Simulation summary

Calculations on polar orthorhombic (Pca21) ZrO2 with Mg on 3.12% of the cation sites and compensating vacancies on 1.56% of the O sites ((111) film at -2% biaxial strain, one quasi-random Zr31MgO63 cell, single domain, axis 1 the long one and 3 along the polarization as counted from fluorite) with DFT (LDA) (remark: not checked against measurements) yield an effective thin-film piezoelectric coefficient d33,f (substrate-clamped, along the surface normal) of -3.30 pm/V.
With r2SCAN+rVV10, we obtain for wurtzite Al0.67Sc0.33N with Y on 8.33% of the cation sites ((0001) film at +3% biaxial strain, one quasi-random Al28Sc16Y4N48 cell, single domain) (remark: this method missed its lab check; functionals disagree widely) an effective thin-film piezoelectric coefficient d33,f (substrate-clamped, along the surface normal) of 28.23 pm/V.
With DFT-PBEsol, we obtain for wurtzite-type GaN with indium substituted on 8.33% of the cation sites ((0001) film at -2% biaxial strain, one quasi-random Ga44In4N48 cell, single domain) (remark: the same calculation in r2SCAN+rVV10 missed its lab check) an effective thin-film piezoelectric coefficient d33,f (substrate-clamped, along the surface normal) of 1.44 pm/V.
With DFT (r2SCAN), we obtain for Pca2₁ ZrO2 with 6.25% Y on cation sites, compensated by vacancies on 1.56% of O sites ((111) film at +1% biaxial strain, one quasi-random Zr30Y2O63 cell, single domain, axis 1 the long one and 3 along the polarization as counted from fluorite) (remark: not checked against measurements) an effective thin-film piezoelectric coefficient d33,f (substrate-clamped, along the surface normal) of -0.68 pm/V.
Calculations on ZrO2 in the polar orthorhombic phase (space group Pca2_1, No. 29) with uncompensated V_O on 1.56% of O sites ((111) film at 0% biaxial strain, Zr32O63 cell, single domain, axis 1 the long one and 3 along the polarization as counted from fluorite) with DFT-PBEsol (remark: not checked against measurements) yield an effective thin-film piezoelectric coefficient d33,f (substrate-clamped, along the surface normal) of -2.10 pm/V.
With r2SCAN+rVV10, we obtain for wurtzite Al0.75Sc0.25N with zirconium substituted on 6.25% of cation sites and a compensating cation-vacancy concentration of 2.08% of cation sites ((0001) film at +2% biaxial strain, one quasi-random Al32Sc12Zr3N48 cell, single domain) (remark: this method missed its lab check; functionals disagree widely) an effective thin-film piezoelectric coefficient d33,f (substrate-clamped, along the surface normal) of 18.70 pm/V.
With DFT-PBEsol, we obtain for nitrogen-doped polar orthorhombic Hf0.5Zr0.5O2 (space group Pca2_1), N on 3.12% of anion sites, compensating V_O on 1.56% of O sites ((001) film at 0% biaxial strain, one quasi-random Hf16Zr16O61N2 cell, single domain, axis 1 the long one and 3 along the polarization as counted from fluorite) (remark: not checked against measurements) an effective thin-film piezoelectric coefficient d33,f (substrate-clamped, along the surface normal) of -2.85 pm/V.
Calculations on polar orthorhombic Hf0.5Zr0.5O2 with Ti substituting for 12.5% of the cations ((001) film at +2% biaxial strain, one quasi-random Hf14Zr14Ti4O64 cell, single domain, axis 1 the long one and 3 along the polarization as counted from fluorite) with DFT-PBEsol (remark: not checked against measurements) yield an effective thin-film piezoelectric coefficient d33,f (substrate-clamped, along the surface normal) of -9.11 pm/V.
Calculations on polar orthorhombic Hf0.5Zr0.5O2 with Ce substituting for 12.5% of the cations ((111) film at -2% biaxial strain, one quasi-random Hf14Zr14Ce4O64 cell, single domain, axis 1 the long one and 3 along the polarization as counted from fluorite) with DFT-PBEsol (remark: not checked against measurements) yield an effective thin-film piezoelectric coefficient d33,f (substrate-clamped, along the surface normal) of -3.99 pm/V.
With DFT-PBEsol, we obtain for wurtzite-type AlN with yttrium substituted on 8.33% of the cation sites ((0001) film at +3% biaxial strain, one quasi-random Al44Y4N48 cell, single domain) (remark: the same calculation in r2SCAN+rVV10 missed its lab check) an effective thin-film piezoelectric coefficient d33,f (substrate-clamped, along the surface normal) of 10.82 pm/V.
Calculations on Zn/Ti co-substituted wurtzite AlN with cation-site fractions of 8.33% Zn and 8.33% Ti ((0001) film at 0% biaxial strain, one quasi-random Al40Zn4Ti4N48 cell, single domain) with DFT-PBEsol (remark: the same calculation in r2SCAN+rVV10 missed its lab check) yield an effective thin-film piezoelectric coefficient d33,f (substrate-clamped, along the surface normal) of 6.02 pm/V.
Calculations on Pca2₁ HfO2 with 18.8% Cr on cation sites, compensated by vacancies on 4.69% of O sites (stress-free, one quasi-random Hf26Cr6O61 cell, single domain, axis 1 the long one and 3 along the polarization as counted from fluorite) with hybrid DFT (HSE06) (remark: not checked against measurements) yield an effective piezoelectric coefficient d33,f of a clamped film along c of -7.71 pm/V.